Formula, Symmetry, Case, Theory, Remark, Result
ScHSSe, Cmc21, +2% biaxial strain in the (010) plane, r2SCAN+D3(BJ), -, longest S bond length in the first coordination shell 2.624 angstrom; ε⊥ (normal to the (010) plane) -1.720 %
lutetium copper oxide (LuCuO₂), "P6₃/mmc, no. 194", -, GGA-PBEsol, without LO-TO splitting, maximum zone-center phonon frequency (no LO-TO splitting) 738 1/cm
silver germanide (Ag₇Ge), "Fm3̄m, no. 225", under biaxial strain of +1% in the (001) plane, GFN1-xTB (tight binding), -, strain energy 0.342 meV/atom; mean in-plane normal stress in the tension-positive convention 0.398 GPa
Rb₂MoOCl₅, "I4mm, no. 107", -, DFT-LDA, doubtful: the gap is so narrow that the bands may be inverted, harmonic average of the effective mass of holes over crystal directions 2.178 m0